tetragonal Pd₂₀AgAu₃ (I4/mmm, No. 139); r²SCAN; cell volume per atom: 15.3 Å3/atom